First-principles data

The adsorbed product of the step W(CO)6 → W(CO)5* + CO on hydroxylated (-111) face of monoclinic-phase HfO₂ bearing 2.3 terminal and 2.3 bridging OH groups per square nanometer (θ = 0.76 nm⁻²) was studied in r2SCAN on r2SCAN+rVV10 geometries (remark: the product may have lower forms), where its change in vacuum level on adsorption (after minus before) equals 0.45 eV.

Within r2SCAN on r2SCAN+rVV10 geometries, the adsorbed product of the step H2O → OH* + H* (H2O dissociates at a bond to H) on Ge(100)-p(2×2) (clean, buckled dimers) (θ = 0.78 nm⁻²) (remark: the product may have lower forms) is found to have a change in vacuum level on adsorption (after minus before) of -0.03 eV.

Within r2SCAN on r2SCAN+rVV10 geometries, intact adsorbed WCl5 on α-cristobalite SiO2(101) with 4.9 single silanols per nm² (coverage 0.61 per nm²) is found to have a change in vacuum level on adsorption (after minus before) of 0.35 eV.

Within r2SCAN on r2SCAN+rVV10 geometries, the adsorbed product of the step O-H* + WF6 → O-WF5* + HF on GaAs(110), with one OH on each top Ga and one H on each top As (coverage 0.74 per nm²) (remark: the surface is metastable, as it has a lower form; the product may have lower forms) is found to have a change in vacuum level on adsorption (after minus before) of 0.71 eV.